Computed values

| crystal | symmetry | case | theory | d_max from Sn to its first coordination shell [Å] | strain averaged over the two transverse directions [%] |
|---|---|---|---|---|---|
| orthorhombic CdSnO2 | Pmn2_1 | -0.75% [010] uniaxial strain | r2SCAN+rVV10 | 2.166 | 0.110 |